Computed values

rhombohedral Al3CrO6 (#146) was studied in r2SCAN meta-GGA, where its calculated density equals 4.32 g/cm³, its E_compound − E_competing phases equals 21 meV/atom and its cohesive energy per atom equals 6.20 eV atom⁻¹.

cubic PaFe2Ga (#225) was studied in r2SCAN meta-GGA, where its calculated density equals 10.66 g/cm³, its cohesive energy per atom equals 4.64 eV atom⁻¹ and its density of states at the Fermi level equals 0.624 per eV per atom.

Within r2SCAN meta-GGA, Y3Si4 (Cmcm) is found to have a calculated density of 4.37 g/cm³, an E_compound − E_competing phases of 43 meV/atom, a cohesive energy per atom of 5.19 eV atom⁻¹ and a density of states at the Fermi level of 0.29 per eV per atom.

Within r2SCAN meta-GGA, rhombohedral PdTi8As4Te8 (#160) is found to have a calculated density of 5.95 g/cm³, an E_compound − E_competing phases of 53 meV/atom, a cohesive energy per atom of 4.23 eV atom⁻¹ and a density of states at the Fermi level of 0.43 per eV per atom.